Simulation summary

Task: estimate the optB88-vdW//rev-vdW-DF2 result for scission of surface-bound Co(CO)(NO) into surface-bound Co(NO) and CO on the Co/Si termination of CoSi$_2$(110) (remark: the same calculation in rev-vdW-DF2 missed its lab check; the surface itself rearranges; the saddle is mainly another motion than the bond's breaking).
Answer: energy barrier for the surface reaction from the adsorbed initial state 0.15 eV

Q: What does HSE06 hybrid DFT give for Sb on Si's site next to interstitial H in diamond cubic Si (Fd-3m) (in its lowest form at each charge) (remark: the pair may not be bound)?
A: The CTL (+2/0) referenced to the valence band edge, cell volume changed hydrostatically by -1.5% is 0.008 eV, the CTL (+2/0) referenced to the valence band edge, cell volume changed hydrostatically by +1.5% is 0.079 eV and the CTL (+2/0) from the valence band edge at +1% strain, [110] uniaxial loading, most favourable orientation is 0.024 eV.

Task: estimate the CCSD(T)//ωB97X-D3(BJ) result for the reaction InHF(g) + e⁻ → InH⁺(g) + F⁻(g) + e⁻ (remark: not checked against measurements).
Answer: thermochemical reaction threshold ΔE(0 K) 8.24 eV

Task: estimate the r²SCAN on HSE06 geometries result for the Ti$_\text{i}$ defect in 4H-SiC (4H polytype, charge +3, spin 1/2, about Cs symmetry, nucleus: Si with 4 C at 1.77 to 2.13 Å and 1 Ti at 2.23 Å, 2.23 Å from the atom with the most spin) (remark: a mean over unlike nuclei or directions).
Answer: N↑ − N↓ in the atom's Voronoi cell 0.043 electrons

Task: estimate the rev-vdW-DF2 result for BH$_2$* → BH* + H* on Ru(0001).
Answer: r(B···H) of the scissile bond in the transition structure 2.13 Å, ν$_{imag}$ of the transition state (magnitude, slab frozen) 282 cm-1, net atomic Bader charges summed over the adsorbate in the transition state -0.12 e and ZPE correction to the forward barrier -0.08 eV

Q: What does scalar-relativistic ωB97M-V give for the Ti–Ga pair (neutral atoms, isolated) (state: lowest found, energy reference: free atoms) (remark: not checked against measurements)?
A: The potential energy of interaction with the atoms 1.2 Å apart is 40.43 eV, the potential energy of interaction with the atoms 1.3 Å apart is 26.47 eV, the potential energy of interaction with the atoms 1.4 Å apart is 17.56 eV, the potential energy of interaction with the atoms 1.5 Å apart is 11.68 eV, the potential energy of interaction with the atoms 1.6 Å apart is 7.672 eV and the potential energy of interaction with the atoms 1.8 Å apart is 3.228 eV.

Q: What does PBEsol on r²SCAN+rVV10 geometries give for a free-standing (100) film of 5 cation layers cut from body-centred tetragonal (P42/mnm) ZnO (indices in the a, b, c = 5.5, 5.5, 3.3 Å setting, adsorbate-free) (remark: not checked against measurements)?
A: The specific surface energy (mean of both faces) is 0.67 J/m^2, the E$_{rel}$ (ref. bulk WZ, P63mc) is 212.3 meV per cation, the energy of the crystal that it was cut from relative to the bulk wurtzite (P63mc) phase is 61.9 meV per cation and the size of the vacuum-level shift from one face to the other is 0.00 eV.

Task: estimate the RPBE-D3//r²SCAN+rVV10 result for GeH$_4$ adsorbate on a bare β-Ga$_2$O$_3$(010) slab (coverage 0.73 per nm², reacted: split into GeH3 (on O) and H (on Ga), 1 Ge-H bond opened) (remark: not checked against measurements; the surface is metastable, as it has a lower form; other products may be lower).
Answer: reactive chemisorption energy, gas-phase reference (negative = exothermic) -1.35 eV